near-interface Nb_Hf in an a-HfO2/a-SiO2 stack, 0.2 Å into the amorphous HfO2 from interface 2, at a site bonded to 7 O | HSE (remark: one site in one model; includes a wider rearrangement of the stack; not converged with the cell's size; this method missed its lab check) | (-1/-3) charge transition level above the VBM of amorphous HfO2: 4.42 eV | CTL (-1/-3) depth below the a-HfO2 CBM: 1.14 eV | (-1/-3) charge transition level above the VBM of amorphous SiO2: 4.88 eV | CTL (-1/-3) depth below the a-SiO2 CBM: 2.59 eV